Simulation summary

1. W(NtBu)2(NMe2)2 adsorbed on Ge(100)-(2×1), with one OH and one H on each dimer, and every OH on the same side of the row, molecularly adsorbed at 0.39 per nm²: r²SCAN+rVV10 O-H(surf)···N hydrogen bond length (shortest, H···N) 1.85 Å, largest W-N bond length change upon adsorption 0.038 Å, largest C-N bond length change upon adsorption 0.013 Å